methylated amorphous SiO₂ with 2.8 × 10¹⁴ Si-CH₃/cm² and 1.4 × 10¹⁴ OH/cm² (SiOCH model), tricarbonyl(trimethylenemethane)ruthenium adsorbed on a full inhibitor layer of (dimethylamino)trimethylsilane (bound by SiMe3(NMe2) + H* → SiC3H9* + C2H7N; 0.7 per nm²), 1.45 nm² supercell, gas pressure 10 Pa; transition-state theory on rev-vdW-DF2//r²SCAN+rVV10 (remark: not checked against measurements; one patch of a glass that a learned potential made; the slab may have a lower form; with estimated vibrations); log10 of the equilibrium fractional coverage by the intact molecule at 250 °C, ignoring reactions: -9.8
amorphous Al2O3 with 7.2 OH per nm², MoCl5 adsorbed on a full inhibitor layer of phenol (bound by phenol + OH* → C6H5O* + H2O; 3.6 per nm²), less one molecule per cell,, 1.11 nm² cell, gas at 10 Pa; transition-state theory on optB88-vdW//r²SCAN+rVV10 (remark: not checked against measurements; one patch of a glass that a learned potential made; the slab has a lower form; with estimated vibrations); log10 of the equilibrium fractional coverage by the intact molecule at 400 °C, ignoring reactions: -2.9
bare W(110), MoF6 adsorbed on a full inhibitor layer of acetic acid (bound by AcOH → C2H3O2* + ½ H2; 7.4 per nm²), 1.48 nm² cell, gas at 10 Pa; transition-state theory on rev-vdW-DF2//r²SCAN+rVV10 (remark: not checked against measurements; each molecule is taken to wait as the bound ion; the adsorbed precursor is ionized, so this holds only at about one per cell; with estimated vibrations); log10 of the equilibrium fractional coverage by the intact molecule at 400 °C, ignoring reactions: -1.3
amorphous Si3N4 with 4.3 NH2 and 4.3 NH per nm², tricarbonyl(2,3-dimethylbutadiene)ruthenium adsorbed on a full inhibitor layer of acetylacetone (enol) (bound by Hacac + NH2* → C5H7O2* + NH3; 3.4 per nm²), 1.16 nm² cell, gas at 10 Pa; transition-state theory on optB88-vdW//r²SCAN+rVV10 (remark: not checked against measurements; one patch of a glass that a learned potential made; the slab has a lower form; with estimated vibrations); log10 of the equilibrium fractional coverage by the intact molecule at 250 °C, ignoring reactions: -7.9
bare Ru(0001), HfCl4 adsorbed on a full inhibitor layer of benzaldehyde (bound by benzaldehyde → C7H5O* + ½ H2; 2.5 per nm²), 1.57 nm² cell, gas at 10 Pa; transition-state theory on r²SCAN+rVV10 (remark: not checked against measurements; the inhibitors move aside, over an unknown barrier; with estimated vibrations); log10 of the equilibrium fractional coverage by the intact molecule at 250 °C, ignoring reactions: -1.5
amorphous HfO₂ surface with an OH density of 6.7 nm⁻², HfCl4 adsorbed on a full inhibitor layer of trimethoxy(phenyl)silane (bound by SiPh(OMe)3 + H* → SiC8H11O2* + CH4O; 2.5 per nm²), less one molecule per cell,, 1.19 nm² supercell, gas pressure 10 Pa; transition-state theory on ωB97M-V//r²SCAN+rVV10 (remark: not checked against measurements; one patch of a glass that a learned potential made; the reference layer relaxed to a lower form; with estimated vibrations); log10 of the equilibrium fractional coverage by the intact molecule at 250 °C, ignoring reactions: 0.0